| compound | symmetry | case | method | remark | result |
|---|---|---|---|---|---|
| bare bixbyite Sc2O3(111) | - | top Sc atom (originally bonded to 5 O) carrying 3 acac (the surface has 3 H on its O atoms), 1.67 nm² cell | r²SCAN+rVV10 | a state may be metastable | Bader charge of the Sc atom 2.13 e; total Bader charge on the ligands -2.42 e; displacement of the Sc atom away from the surface 1.44 Å; minimum Sc-surface bond length 2.01 Å; residual coordination number of the Sc atom to the surface 2 |
| rutile (O2Ti) | - | Sc atom occupying a Ti lattice site | DFT-r2SCAN | - | Bader charge on Sc for defect charge state q = +1 2.10 e; Bader charge on Sc for defect charge state q = -1 2.12 e |
| bare AlN(10-10) surface | - | reaction Sc (adatom) + Al (top layer) → Sc (top layer) + Al (adatom) (incorporation of an adatom), 1.23 nm² cell | r²SCAN+rVV10 | - | Bader charge of the Sc atom (as an adatom) 1.18 e; Bader charge of the Sc atom (in the top layer) 1.84 e |
| five-coordinate site of ScF3(100) | - | top Sc atom (originally bonded to 5 F) carrying 2 I (the surface has 2 F fewer), 1.62 nm² cell | r²SCAN+rVV10 | a state may be metastable | Bader charge of the Sc atom 2.17 e; total Bader charge on the ligands -1.27 e; displacement of the Sc atom away from the surface 0.01 Å; minimum Sc-surface bond length 1.98 Å; residual coordination number of the Sc atom to the surface 4 |
| 2×2-reconstructed GaN(0001) surface with N adatoms and H coverage | - | neutral Sc atom on Ga's site, 1.05 nm² cell | r²SCAN+rVV10 | - | Bader charge of the Sc atom (in the top atomic layer (a covered site)) 1.88 e; Bader charge of the Sc atom (in the top atomic layer (a site that bears an adatom)) 1.94 e; Bader charge of the Sc atom (in the third atomic layer) 1.92 e; Bader charge of the Sc atom (in the fifth atomic layer) 1.90 e |
| CuAu-ordered GaAlAs2 | P-4m2 | Sc on Al's site, an ordered alloy | DFT-r2SCAN | - | Bader charge on Sc for defect charge state q = 0 1.67 e |